Calculated properties

Within HSEsol, stannite Cu2ZnGeS4 [I-42m] (on the lattice of Cu2ZnSnS4) is found to have a computed minimum direct energy gap of 1.306 eV. As measured, unstrained Cu2ZnGeS4 (stannite, I-42m) has a band gap of 2.25 eV (300 K, direct). wurtzite SiGe [P63mc, no. 186] (uniaxial strain ∥ [0001]: -1.2%) was studied in GGA-PBE, where its lowest optical-branch frequency at the BZ center (negative for an imaginary mode) equals 66.88 cm-1. Al3PAs2 [P3m1, no. 156] was studied in PBE+D3(BJ), where its polycrystalline transverse sound velocity equals 3.584 km s⁻¹ and its Debye temperature derived from elastic moduli equals 424.1 K. Within GGA-PBE, ZrHfSr3O7 [I4mm, no. 107] is found to have a heat of formation of -3.24 eV/atom.